Computed values

When Pb4Sn4S4Te3Se in Cm is calculated with DFT (LDA) (remark: doubtful: it includes the strain energy of another functional's geometry), the enthalpy of mixing ΔH_mix from the R-3m end members PbSnSSe and PbSnSTe is 16.07 meV atom⁻¹.
When Pb4Sn4S4TeSe3 in Cm is calculated with r2SCAN+rVV10 (remark: doubtful: it includes the strain energy of another functional's geometry), the enthalpy of mixing ΔH_mix from the R-3m end members PbSnSSe and PbSnSTe is 6.922 meV atom⁻¹.
When Pb2Sn2S2TeSe in C2/m is calculated with N12 (remark: doubtful: the cell and its end members may not have kept one structure), the enthalpy of mixing ΔH_mix from the R-3m end members PbSnSSe and PbSnSTe is 6.882 meV atom⁻¹.